Calculated properties

At the r2SCAN level, an O atom (bonded to 1 In and 3 Zn; 3.31 Å from the defect) at interstitial H (charge +1; as a hydroxyl; nearest metals Ga at 2.4 Å, In at 2.5 Å, Zn at 2.6 Å, Zn at 2.7 Å and In at 3.2 Å) in a-In–Ga–Zn–O with cation ratio In:Ga:Zn = 2:1:3 (remark: such values missed their lab check; a learned potential made the glass; includes a lasting rearrangement of the glass) shows a C_Q (e²qQ/h) of ¹⁷O of -1.95 MHz and a η (EFG) of 0.25.
At the LAK on r²SCAN geometries level, an O atom (bonded to 1 In and 3 Ga at 1.86 to 2.31 Å) in a-In–Ga–Zn–O with cation ratio In:Ga:Zn = 2:3:1 (quenched structure 8, no defects) (remark: such values missed their lab check; a learned potential made the glass) shows a C_Q (e²qQ/h) of ¹⁷O of 3.11 MHz.
According to LAK on r²SCAN geometries, an O atom (bonded to 3 Ga; 2.73 Å from the defect) at an O vacancy (charge 0; the missing O was bonded to 2 Ga and 1 Zn; nearest metals Ga at 1.6 Å, Ga at 1.7 Å, Zn at 2.6 Å, Ga at 3.0 Å and Ga at 3.3 Å) in Ga-Zn-O in the amorphous phase (Ga:Zn at. ratio 5:1) (remark: such values missed their lab check; a learned potential made the glass) has a C_Q (e²qQ/h) of ¹⁷O of 5.66 MHz.
At the HSE06 on r²SCAN geometries level, an O atom (bonded to 2 Ga and 1 Zn; 3.42 Å from the defect) at an O vacancy (charge 0; the missing O was bonded to 2 Ga and 1 Zn; nearest metals Ga at 1.5 Å, Ga at 1.7 Å, Zn at 2.0 Å, Zn at 3.5 Å and Ga at 3.6 Å) in a-In–Ga–Zn–O with cation ratio In:Ga:Zn = 1:1:2 (remark: such values missed their lab check; a learned potential made the glass) shows a C_Q (e²qQ/h) of ¹⁷O of 5.76 MHz.
According to HSE06 on r²SCAN geometries, an O atom (bonded to 1 In, 1 Ga and 1 Zn; 3.99 Å from the defect) at an O vacancy with one H 2.3 Å away (charge -1; as H on metal; the missing O was bonded to 1 In and 2 Ga; the metals nearest to the vacant site are Ga at 1.7 Å, In at 1.7 Å, Ga at 2.2 Å, Zn at 3.2 Å and In at 3.2 Å) in a-In–Ga–Zn–O with cation ratio In:Ga:Zn = 2:1:1 (remark: such values missed their lab check; a learned potential made the glass; it may ionize in a larger cell; metals trap two of the electrons, and in HSE06 such forms are almost never as stable as charge +1) has a C_Q (e²qQ/h) of ¹⁷O of 5.27 MHz.
According to r2SCAN, an O atom (of a hydroxyl; neighbours In at 2.11 Å (which has 5 O), In at 2.18 Å (5 O), In at 2.27 Å (6 O); H at 0.995 Å; 0.99 Å from the defect) at interstitial H (charge -1; as a hydroxyl; nearest metals Ga at 2.3 Å, Ga at 2.6 Å, In at 2.6 Å, Ga at 2.7 Å and In at 2.7 Å) in amorphous In-Ga oxide (In:Ga = 1:1) (remark: such values missed their lab check; a learned potential made the glass; metals trap two of the electrons, and in HSE06 such forms are almost never as stable as charge +1; includes a lasting rearrangement of the glass) has a C_Q (e²qQ/h) of ¹⁷O of -3.82 MHz and a η (EFG) of 0.80.
According to r2SCAN, an O atom (bonded to 1 In and 2 Ga; 3.38 Å from the defect) at an O vacancy (charge 0; the missing O was bonded to 2 Ga and 1 Zn; nearest metals Ga at 1.5 Å, Ga at 1.6 Å, Zn at 2.7 Å, Ga at 3.0 Å and Ga at 3.5 Å) in amorphous In-Ga-Zn oxide (In:Ga:Zn = 1:4:1) (remark: such values missed their lab check; a learned potential made the glass) has a C_Q (e²qQ/h) of ¹⁷O of 5.48 MHz and a η (EFG) of 0.15.
At the r2SCAN level, an O atom (bonded to 1 Ga and 2 Zn; 2.65 Å from the defect) at an O vacancy holding one H (charge +1; as H on metal; the missing O was bonded to 2 In and 2 Zn; nearest metals In at 1.9 Å, Zn at 2.0 Å, Zn at 2.2 Å, In at 3.0 Å and Ga at 3.0 Å) in amorphous In-Ga-Zn oxide (In:Ga:Zn = 1:1:4) (remark: such values missed their lab check; a learned potential made the glass) shows a C_Q (e²qQ/h) of ¹⁷O of 4.34 MHz and a η (EFG) of 0.05.
According to LAK on r²SCAN geometries, an O atom (bonded to 3 Ga and 1 Zn; to 2 Ga and 1 Zn without the defect; 2.54 Å from the defect) at an O vacancy with one H 2.8 Å away (charge -1; as H on metal; the missing O was bonded to 2 Ga and 1 Zn; the metals nearest to the vacant site are Ga at 1.5 Å, Zn at 1.9 Å, Ga at 2.1 Å, Zn at 3.3 Å and Ga at 3.4 Å) in amorphous Ga-Zn oxide (Ga:Zn = 1:1) (remark: such values missed their lab check; a learned potential made the glass; metals trap two of the electrons; the sign means little, as η is near 1) has a C_Q (e²qQ/h) of ¹⁷O of 3.47 MHz.
At the HSE06 on r²SCAN geometries level, an O atom (bonded to 3 In and 1 Zn; 3.45 Å from the defect) at an O vacancy holding two H (charge +2; as one H on metal and a hydroxyl; the missing O was bonded to 2 In and 1 Ga; nearest metals Ga at 1.8 Å, In at 2.0 Å, In at 2.3 Å, In at 3.2 Å and In at 3.5 Å) in a-In–Ga–Zn–O with cation ratio In:Ga:Zn = 10:1:1 (remark: such values missed their lab check; a learned potential made the glass; the sign means little, as η is near 1) shows a C_Q (e²qQ/h) of ¹⁷O of 2.45 MHz.
At the LAK on r²SCAN geometries level, an O atom (bonded to 1 Ga and 2 Zn; 3.49 Å from the defect) at an O vacancy (charge 0; the missing O was bonded to 1 In, 1 Ga and 1 Zn; nearest metals Ga at 1.7 Å, Zn at 1.9 Å, In at 2.4 Å, Zn at 3.0 Å and Zn at 3.5 Å) in amorphous In-Ga-Zn oxide (In:Ga:Zn = 4:2:3) (remark: such values missed their lab check; a learned potential made the glass) shows a C_Q (e²qQ/h) of ¹⁷O of 3.11 MHz.
According to LAK on r²SCAN geometries, an O atom (bonded to 2 Ga and 1 Zn; 3.56 Å from the defect) at an O vacancy (charge +2; the missing O was bonded to 2 Ga and 2 Zn; nearest metals Ga at 2.1 Å, Zn at 2.2 Å, Ga at 2.4 Å, Ga at 3.5 Å and Zn at 3.5 Å) in Ga-Zn-O in the amorphous phase (Ga:Zn at. ratio 2:1) (remark: such values missed their lab check; a learned potential made the glass; includes a lasting rearrangement of the glass) has a C_Q (e²qQ/h) of ¹⁷O of 5.77 MHz.